Simulation summary

Mo6RhAg (Pm-3, #200) | optB86b-vdW (remark: doubtful: it includes the strain energy of another functional's geometry) | formation energy from the elements: 0.19 eV atom⁻¹
BiInSb2Te6 (Imm2, #44) | rVV10 (remark: doubtful: it includes the strain energy of another functional's geometry) | formation energy from the elements: -0.08 eV atom⁻¹
ordered HgS0.8Te0.2 (P3m1, #156) | r2SCAN | formation energy from the elements: -0.19 eV atom⁻¹
Sr2Zn2In2GaSn3 (C2, #5) | PET-OMat-S (machine-learned potential) | formation energy from the elements: -0.33 eV atom⁻¹
Rb2AgNbO4 (I-4, #82) | HSE06 | formation energy from the elements: -1.88 eV atom⁻¹
Ta2V2CN3 (Pm) | r2SCAN | formation energy from the elements: -1.05 eV atom⁻¹
Zr2Sn (I4/mcm, #140) | LDA | formation energy from the elements: -0.50 eV atom⁻¹
Ti2Zr2N3 (C2/m, #12) | MACE-MPA-0 (machine-learned potential) | formation energy from the elements: -1.53 eV atom⁻¹
ordered AlP0.8Sb0.2 (I-4, #82) | LDA (remark: doubtful: it includes the strain energy of another functional's geometry) | formation energy from the elements: -0.49 eV atom⁻¹
Al4Si (I4/m, #87) | mBEEF | formation energy from the elements: 0.13 eV atom⁻¹
SrMg6InGa (P4mm) | PBEsol | formation energy from the elements: -0.17 eV atom⁻¹
BaScPdCd (R3m, #160) | MACE-MPA-0 (machine-learned potential) | formation energy from the elements: -0.38 eV atom⁻¹